Computed values

a free-standing (101) film of 5 cation layers cut from tetragonal (P42/nmc) ZrO2, indexed on a 3.6 × 3.6 × 5.2 Å cell, with 5 H2O taken up on each face per 45 Å² cell / r2SCAN+rVV10 (remark: not checked against measurements; some molecules are loosely bound and turn easily; sensitive to the arrangement of H) / effective coordination number (ECN) in cation layer 1, counting from the face with higher E_vac: 6.0 / effective coordination number (ECN) in cation layer 2, counting from the face with higher E_vac: 6.5 / effective coordination number (ECN) in cation layer 3, counting from the face with higher E_vac: 6.5 / effective coordination number (ECN) in cation layer 4, counting from the face with higher E_vac: 6.5 / effective coordination number (ECN) in cation layer 5, counting from the face with higher E_vac: 6.0
Pca2_1 HfO2 (100) slab in vacuum (4 cation layers), polar axis along c, 2 H2O adsorbed on each surface per 25 Å² cell / r2SCAN+rVV10 (remark: not checked against measurements) / cation layer 1 effective coordination number (layers numbered from the surface, mean of top and bottom): 6.9 / cation layer 2 effective coordination number (layers numbered from the surface, mean of top and bottom): 6.9
Pca2_1 Hf0.5Zr0.5O2 (011) slab in vacuum (8 cation layers), c as the polar axis, Hf layers alternating with Zr layers, 37 Å² surface cell with 2 H⁺ bound to the negative side and 2 OH⁻ to the positive side / r2SCAN+rVV10 (remark: not checked against measurements) / effective coordination number in cation layer 1, counted from the positively polarized surface: 5.5 / effective coordination number in cation layer 2, counted from the positively polarized surface: 6.5 / effective coordination number in cation layer 3, counted from the positively polarized surface: 6.6 / effective coordination number in cation layer 4, counted from the positively polarized surface: 6.9 / effective coordination number in cation layer 5, counted from the positively polarized surface: 7.0 / effective coordination number in cation layer 6, counted from the positively polarized surface: 6.8
free-standing fluorite (Fm-3m) CeO2(110) slab with 8 cation layers, per face and per 42 Å² cell: 1 O exchanged, each for 2 Cl / r2SCAN+rVV10 (remark: not checked against measurements) / cation layer 1 effective coordination number (layers numbered from the surface, mean of top and bottom): 6.1 / cation layer 2 effective coordination number (layers numbered from the surface, mean of top and bottom): 7.7 / cation layer 3 effective coordination number (layers numbered from the surface, mean of top and bottom): 8.0 / cation layer 4 effective coordination number (layers numbered from the surface, mean of top and bottom): 8.0
2-cation-layer rutile (P42/mnm) SnO2(100) slab in vacuum, pristine surface / r2SCAN+rVV10 (remark: not checked against measurements) / cation layer 1 effective coordination number (layers numbered from the surface, mean of top and bottom): 4.8
6-cation-layer α-Ga2O3(0001) slab (corundum, R-3c) in vacuum, indexed with a = 5.0 Å, b = 5.0 Å, c = 13.4 Å, coverage of 1 HF per 22 Å² on each surface / r2SCAN+rVV10 (remark: not checked against measurements) / cation layer 1 effective coordination number (layers numbered from the surface, mean of top and bottom): 4.8 / cation layer 2 effective coordination number (layers numbered from the surface, mean of top and bottom): 5.7 / cation layer 3 effective coordination number (layers numbered from the surface, mean of top and bottom): 5.7
(110) slab in vacuum with 6 cation layers cleaved from bulk α-PbO2-type TiO2 (space group Pbcn), indexing cell: 4.5 × 5.5 × 4.9 Å, adsorbates: none / r2SCAN+rVV10 (remark: not checked against measurements) / cation layer 1 effective coordination number (layers numbered from the surface, mean of top and bottom): 5.1 / cation layer 2 effective coordination number (layers numbered from the surface, mean of top and bottom): 5.7 / cation layer 3 effective coordination number (layers numbered from the surface, mean of top and bottom): 5.7
freestanding (010)-oriented film of θ-phase Al2O3 (C2/m, 3 cation layers thick), indexing cell: 11.8 × 2.9 × 5.6 Å, adsorbates: none / r2SCAN+rVV10 (remark: not checked against measurements; the film left that phase as it relaxed, and what it became depends on the search) / cation layer 1 effective coordination number (layers numbered from the surface, mean of top and bottom): 3.7 / cation layer 2 effective coordination number (layers numbered from the surface, mean of top and bottom): 4.3
(10-10)-cut slab of B4 (wurtzite, P63mc) AlN with 6 cationic layers and vacuum on both sides, 2×1 lateral supercell (A = 31 Å²), top and bottom surfaces each carrying 3 HF / r2SCAN+rVV10 (remark: not checked against measurements) / cation layer 1 effective coordination number (layers numbered from the surface, mean of top and bottom): 3.9 / cation layer 2 effective coordination number (layers numbered from the surface, mean of top and bottom): 4.0 / cation layer 3 effective coordination number (layers numbered from the surface, mean of top and bottom): 4.0
a free-standing (10-10) film of 5 cation layers cut from wurtzite (P63mc) ZnO, bare / r2SCAN+rVV10 (remark: not checked against measurements) / cation layer 1 effective coordination number (layers numbered from the surface, mean of top and bottom): 3.4 / cation layer 2 effective coordination number (layers numbered from the surface, mean of top and bottom): 4.0 / cation layer 3 effective coordination number (layers numbered from the surface, mean of top and bottom): 4.0
(10-10)-cut slab of B4 (wurtzite, P63mc) GaN with 6 cationic layers and vacuum on both sides, 2×1 lateral supercell (A = 33 Å²), top and bottom surfaces each carrying 2 HF / r2SCAN+rVV10 (remark: not checked against measurements) / cation layer 1 effective coordination number (layers numbered from the surface, mean of top and bottom): 4.0 / cation layer 2 effective coordination number (layers numbered from the surface, mean of top and bottom): 4.0 / cation layer 3 effective coordination number (layers numbered from the surface, mean of top and bottom): 4.0
(110)-cut slab of B1-MgO (Fm-3m) with 10 cationic layers and vacuum on both sides, 2×2 lateral supercell (A = 50 Å²), top and bottom surfaces each carrying 2 NH3 / r2SCAN+rVV10 (remark: not checked against measurements) / cation layer 1 effective coordination number (layers numbered from the surface, mean of top and bottom): 4.7 / cation layer 2 effective coordination number (layers numbered from the surface, mean of top and bottom): 5.9 / cation layer 3 effective coordination number (layers numbered from the surface, mean of top and bottom): 6.0 / cation layer 4 effective coordination number (layers numbered from the surface, mean of top and bottom): 6.0 / cation layer 5 effective coordination number (layers numbered from the surface, mean of top and bottom): 6.0